- anatase cell of 16 TiO2 units in which indium replaces 1 of the titanium atoms and chlorine replaces 1 of the oxygen atoms, lowest arrangement found, stress-free: r²SCAN+rVV10 (remark: this method missed its lab check; the rutile cell can't hold a distortion that may lower it; these methods wrongly put other TiO2 phases below rutile) energy relative to the rutile phase 42.3 meV per formula unit